Rb₃Pm₂SmO₆ in C2/m, No. 12 | DFT-r2SCAN | Sm–O nearest-neighbor distance 2.38 Å | Pm–O nearest-neighbor distance 2.40 Å | Rb–O nearest-neighbor distance 2.94 Å
Bi₂Se₃ in C2/m, No. 12 | r2SCAN+rVV10 | Bi–Se nearest-neighbor distance 2.71 Å
Ta₄MoAs₄ in I4/m, No. 87 | DFT-r2SCAN | Ta–As nearest-neighbor distance 2.62 Å | Mo–As nearest-neighbor distance 2.81 Å
BaZnIn in C2/m, No. 12 | DFT-r2SCAN | Zn–In nearest-neighbor distance 2.91 Å | minimum Zn–Zn interatomic distance 2.91 Å | Ba–Zn nearest-neighbor distance 3.40 Å
LaYS₂ in P4/mmm, No. 123 | DFT-r2SCAN | La–S nearest-neighbor distance 2.86 Å | Y–S nearest-neighbor distance 2.86 Å
PtGaAl in F4̄3m, No. 216 | DFT-r2SCAN | Pt–Al nearest-neighbor distance 2.56 Å | Pt–Ga nearest-neighbor distance 2.56 Å
BaBe2CoF8 in C2/m | r2SCAN+U | Be–F nearest-neighbor distance 1.51 Å | Co–F nearest-neighbor distance 1.97 Å | Ba–F nearest-neighbor distance 2.65 Å
La₂InSi₂ in P4/mbm, No. 127 | DFT-r2SCAN | minimum Si–Si interatomic distance 2.36 Å | In–Si nearest-neighbor distance 3.07 Å | La–Si nearest-neighbor distance 3.16 Å
WMoC₂ in Imm2, No. 44 | DFT-r2SCAN | W–C nearest-neighbor distance 2.19 Å | Mo–C nearest-neighbor distance 2.20 Å
Mn₅Fe in Cmmm, No. 65 | DFT-r2SCAN | Mn–Fe nearest-neighbor distance 2.54 Å | minimum Mn–Mn interatomic distance 2.55 Å
HfTa₃V₈ in P3m1, No. 156 | DFT-r2SCAN | minimum V–V interatomic distance 2.49 Å | Ta–V nearest-neighbor distance 2.87 Å | Hf–V nearest-neighbor distance 2.95 Å
TaV₅Mo₂ in I4/mmm, No. 139 | DFT-r2SCAN | Ta–V nearest-neighbor distance 2.66 Å | V–Mo nearest-neighbor distance 2.66 Å | minimum V–V interatomic distance 2.66 Å
Ag2BiO3 in Pnn2 | DFT-r2SCAN | Bi–O nearest-neighbor distance 2.09 Å | Ag–O nearest-neighbor distance 2.12 Å
La₆Co₁₃Pb in I4/mcm, No. 140 | DFT-r2SCAN | minimum Co–Co interatomic distance 2.36 Å | La–Co nearest-neighbor distance 3.03 Å | La–Pb nearest-neighbor distance 3.42 Å
C₁₀H₇NS in P1̄, No. 2 | r2SCAN+rVV10 | C–H nearest-neighbor distance 1.08 Å | C–N nearest-neighbor distance 1.16 Å | minimum C–C interatomic distance 1.38 Å | C–S nearest-neighbor distance 1.73 Å
Sc2Ti4Al3N3 in C2/c | DFT-r2SCAN | Ti–N nearest-neighbor distance 2.05 Å | Sc–N nearest-neighbor distance 2.24 Å | minimum Al–Al interatomic distance 2.69 Å
Sc₅Sb₃ in P6₃/mcm, No. 193 | DFT-r2SCAN | Sc–Sb nearest-neighbor distance 2.86 Å | minimum Sc–Sc interatomic distance 2.96 Å
Y₂NiGeO₆ in P2₁/c, No. 14 | r2SCAN+U | Ge–O nearest-neighbor distance 1.89 Å | Ni–O nearest-neighbor distance 2.05 Å | Y–O nearest-neighbor distance 2.24 Å
SrRh₂H₇ in Cmmm, No. 65 | DFT-r2SCAN | Rh–H nearest-neighbor distance 1.71 Å | Sr–H nearest-neighbor distance 2.49 Å
Ce2N2Se in P63/mmc | DFT-r2SCAN | Ce–N nearest-neighbor distance 2.30 Å | Ce–Se nearest-neighbor distance 3.09 Å
Nb₆InSn in Pm3̄, No. 200 | DFT-r2SCAN | minimum Nb–Nb interatomic distance 2.63 Å | Nb–Sn nearest-neighbor distance 2.96 Å | Nb–In nearest-neighbor distance 2.97 Å
WCr₄Ir in F4̄3m, No. 216 | DFT-r2SCAN | minimum Cr–Cr interatomic distance 2.34 Å | W–Cr nearest-neighbor distance 2.77 Å | Cr–Ir nearest-neighbor distance 2.78 Å
K6NbAs4 in P63mc | r2SCAN+rVV10 | Nb–As nearest-neighbor distance 2.47 Å | K–As nearest-neighbor distance 3.32 Å
Au2F5 in P-1 | DFT-r2SCAN | Au–F nearest-neighbor distance 1.91 Å
hexagonal YPO4 in P6222 | DFT-r2SCAN | P–O nearest-neighbor distance 1.53 Å | Y–O nearest-neighbor distance 2.30 Å
PdPtGe₂ in Pmc2₁, No. 26 | DFT-r2SCAN | Pt–Ge nearest-neighbor distance 2.47 Å | Pd–Ge nearest-neighbor distance 2.50 Å
Ca₈Sb₅As in I4̄, No. 82 | r2SCAN+rVV10 | Ca–As nearest-neighbor distance 3.01 Å | Ca–Sb nearest-neighbor distance 3.13 Å
SrInPaO₅ in C2/c, No. 15 | DFT-r2SCAN | In–O nearest-neighbor distance 2.04 Å | Pa–O nearest-neighbor distance 2.14 Å | Sr–O nearest-neighbor distance 2.50 Å
Rh₃CuZn₂ in Cmmm, No. 65 | DFT-r2SCAN | Rh–Cu nearest-neighbor distance 2.56 Å | Rh–Zn nearest-neighbor distance 2.57 Å
CaYAgTe₂Se in Cmcm, No. 63 | r2SCAN+rVV10 | Ag–Se nearest-neighbor distance 2.65 Å | Ag–Te nearest-neighbor distance 2.75 Å | Y–Se nearest-neighbor distance 2.97 Å | Ca–Se nearest-neighbor distance 3.01 Å
Cs₅TlI₆ in C2/m, No. 12 | r2SCAN+rVV10 | Tl–I nearest-neighbor distance 3.58 Å | Cs–I nearest-neighbor distance 3.78 Å
Cs₄U₃Mo₃O₂₀ in P1, No. 1 | DFT-r2SCAN | Mo–O nearest-neighbor distance 1.72 Å | U–O nearest-neighbor distance 1.81 Å | Cs–O nearest-neighbor distance 3.04 Å